Computed values

Na2CuNbO4 [P-6m2, #187], at 6 gigapascals by PBE -> cell length a 3.452 angstrom, cell parameter along the c axis 9.783 angstrom, theoretical density 4.382 g/cm3, mean NN distance 2.008 angstrom, distance from oxygen to the closest atom in its first coordination shell 1.878 angstrom, distance from O to its farthest first-shell neighbor 1.993 angstrom
HfZr3O8 [Amm2, #38], -1% equibiaxial strain in (001) by PBE -> cell length a 3.572 angstrom, unit cell dimension b 7.145 angstrom, cell parameter along the c axis 10.56 angstrom, theoretical density 7.148 g/cm3, mean NN distance 2.062 angstrom, distance from zirconium to the closest atom in its first coordination shell 2.061 angstrom
TiCuAl4 [Amm2, #38] by PBE -> cell length a 3.866 angstrom, unit cell dimension b 3.942 angstrom, cell parameter along the c axis 11.98 angstrom, theoretical density 3.990 g/cm3, mean NN distance 2.731 angstrom, distance from titanium to the closest atom in its first coordination shell 2.764 angstrom
LiFeS2O8 [C2/m, #12] by PBEsol -> cell length a 7.915 angstrom, unit cell dimension b 5.200 angstrom, cell parameter along the c axis 6.636 angstrom, theoretical density 3.104 g/cm3, mean NN distance 1.556 angstrom, conventional unit cell angle β 93.22 degrees